DFT results

band alignment (HSE06, as a correction to r2SCAN+rVV10) predicts that the (012) facet of Ag1 Cl3 Cs2 (space group Pnma, No. 62) (against: InP) (remark: about 0.5 eV more on a face of like energy) has a hole barrier height Φh from InP (HSE06, most stable facet) of 0.79 eV and a lower of the HSE06 electron and hole injection barriers from InP of 0.79 eV.